First-principles data

According to LDA, AlGa3NP3 (space group Pmm2) has a harmonic mean of the directional hole effective masses of 0.255 m_0.
At the PBEsol level, CuLa3O6 (space group P2/m) shows a harmonic mean of the directional hole effective masses of 2.383 m_0, a Hill-averaged shear modulus GH of 54.57 GPa, a Young's modulus E in the Hill approximation of 143.7 GPa, a VRH Poisson's ratio of 0.316, a speed of sound (longitudinal, polycrystalline) of 5.543 km/s and a polycrystalline shear wave velocity of 2.874 km/s.
At the mBEEF level, CdSbSe3 (space group R-3) shows a harmonic mean of the directional hole effective masses of 0.734 m_0.
According to r2SCAN, CsLiCd3O4 (space group Cm) has a harmonic mean of the directional hole effective masses of 0.956 m_0.
According to r2SCAN+D3(BJ)-ATM, CdCa2SeO6 (space group R-3) (remark: doubtful) has a harmonic mean of the directional hole effective masses of 2.485 m_0.
According to LDA, ordered Ba0.5Sr0.5Al2S2Se2 (space group C222) has a harmonic mean of the directional hole effective masses of 0.783 m_0 and a mixing energy relative to BaAl2S2Se2 and SrAl2S2Se2 in the Cccm structure of 2.909 meV per atom.
At the r2SCAN level, Rb5CsCl2Br4 (space group C2/m) shows a harmonic mean of the directional hole effective masses of 1.880 m_0, a highest zone-center phonon frequency of the computed cell of 115.9 cm-1 and a mixing energy relative to Cs3ClBr2 and Rb3ClBr2 in the Immm structure of 2.751 meV per atom.
According to HSE06+D3(BJ), Y3BiSe6 (space group Pm) (remark: doubtful) has a harmonic mean of the directional hole effective masses of 0.867 m_0.
At the r2SCAN level, In2B2O4SeS (space group Cm) shows a harmonic mean of the directional hole effective masses of 1.612 m_0.
According to LDA, ordered Mg0.4Zn0.6S0.4Te0.6 (space group Imm2) has a harmonic mean of the directional hole effective masses of 0.441 m_0.
At the PBEsol level, Al2SrC2 (space group P-3m1) shows a harmonic mean of the directional hole effective masses of 0.452 m_0, a Hill-averaged shear modulus GH of 104.8 GPa, a Young's modulus E in the Hill approximation of 244.1 GPa, an elastic stiffness constant C11 of 269.1 GPa and an elastic stiffness constant C12 of 51.59 GPa.
At the r2SCAN+D3(BJ) level, ordered Mg0.5Cd0.5HfO3 (space group Amm2) shows a harmonic mean of the directional hole effective masses of 0.867 m_0 and a highest zone-center phonon frequency of the computed cell of 708.7 cm-1.
According to PBEsol, YK2SbTe4 (space group P2/m) (remark: doubtful) has a harmonic mean of the directional hole effective masses of 0.493 m_0.
According to MGGAC, Be2HgZnTe4 (space group P3m1) has a harmonic mean of the directional hole effective masses of 0.393 m_0.
At the r2SCAN level, Lu2Ge2O7 (space group C2/m) (remark: doubtful) shows a harmonic mean of the directional hole effective masses of 2.744 m_0.
According to AK13, AlCrF6 (space group R-3) (remark: doubtful) has a harmonic mean of the directional hole effective masses of 5.403 m_0.
According to LDA, ordered Ga0.4Al0.6N (space group R3m) has a harmonic mean of the directional hole effective masses of 0.610 m_0.
At the r2SCAN level, Zn5MgS2Se2Te2 (space group C2) shows a harmonic mean of the directional hole effective masses of 0.330 m_0, a highest zone-center phonon frequency of the computed cell of 328.4 cm-1 and a mixing energy relative to Mg3SSeTe and Zn3SSeTe in the Imm2 structure of -7.867 meV per atom.
At the PBEsol level, Li4NCl (space group R-3m) (-0.5% equibiaxial strain in (0001)) (remark: doubtful) shows a harmonic mean of the directional hole effective masses of 0.972 m_0.
According to BEEF-vdW, Sc3Cd3Sb3SeS2 (space group Cm) (remark: doubtful) has a harmonic mean of the directional hole effective masses of 1.368 m_0.
At the EV93 level, CuCs5As2 (space group R-3m) shows a harmonic mean of the directional hole effective masses of 0.949 m_0.
At the LDA level, Ba2SiS4 (space group Ama2) shows a harmonic mean of the directional hole effective masses of 1.219 m_0.
According to r2SCAN, Hg4BeS5 (space group I-4) has a harmonic mean of the directional hole effective masses of 0.227 m_0.
According to LDA, CdZn3Se3Te (space group Pmm2) has a harmonic mean of the directional hole effective masses of 0.174 m_0, a Hill-averaged shear modulus GH of 25.22 GPa, a Young's modulus E in the Hill approximation of 66.74 GPa, a VRH Poisson's ratio of 0.323 and a speed of sound (longitudinal, polycrystalline) of 4.115 km/s.
At the HSE06 level, CuRbCs4O2S (space group P4/mmm) (remark: doubtful) shows a harmonic mean of the directional hole effective masses of 1.897 m_0.
At the mTASK level, GaMg2AgS4 (space group I-42m) shows a harmonic mean of the directional hole effective masses of 2.179 m_0.
According to PBEsol, NaSr2O2Br (space group R-3m) (remark: doubtful) has a harmonic mean of the directional hole effective masses of 4.268 m_0.
At the PBEsol level, SrZnC2O6 (space group R-3) shows a harmonic mean of the directional hole effective masses of 2.534 m_0, a Hill-averaged shear modulus GH of 31.25 GPa, a Young's modulus E in the Hill approximation of 84.33 GPa, an elastic stiffness constant C11 of 176.2 GPa and an elastic stiffness constant C12 of 87.71 GPa.
According to TASK, Mg3Te2S (space group Cc) (remark: doubtful) has a harmonic mean of the directional hole effective masses of 0.900 m_0.
At the r2SCAN+D4 level, MgBeSe2 (space group P-4m2) shows a harmonic mean of the directional hole effective masses of 0.498 m_0.
According to r2SCAN, RbGeP (space group R3m) has a harmonic mean of the directional hole effective masses of 0.331 m_0.
At the N12 level, MgTiIrIn (space group F-43m) shows a harmonic mean of the directional hole effective masses of 0.738 m_0, a Hill-averaged shear modulus GH of 49.18 GPa, a Young's modulus E in the Hill approximation of 132.1 GPa, an elastic stiffness constant C11 of 168.1 GPa and an elastic stiffness constant C12 of 125.8 GPa.